Computed values

DFT-r2SCAN predicts that HfZrNi$_{10}$ [Pmmm] has a μ_0M_s of 0.24 T and a P(E$_{F}$) of -50 %.
r2SCAN+rVV10 predicts that GaCm$_{3}$Br$_{3}$ [Pm$\bar{3}$m] has a ΔE$_{f}$ with SOC of -1.285 eV/atom and a N(E$_{F}$) including spin-orbit coupling of 0.32 per eV per atom.
DFT-r2SCAN gives Sc$_{3}$MgN [C2/m] a N_3d(E$_{F}$) of Sc in states/(eV·Sc atom) of 1.08 and a N_2p(E$_{F}$) of N in states/(eV·N atom) of 0.048.
DFT-r2SCAN predicts that Ti$_{3}$NbPt$_{12}$ [P4/mmm] has a nearest-neighbour Ti–Pt distance of 2.75 Å, a nearest-neighbour Nb–Pt distance of 2.78 Å and a first-neighbor distance r(Pt–Pt) of 2.78 Å.